Simulation summary

Crystal & Symmetry & Method & Volume [Å³/atom] \\
\hline
VNiAu & #107 & r2SCAN meta-GGA & 13.8 \\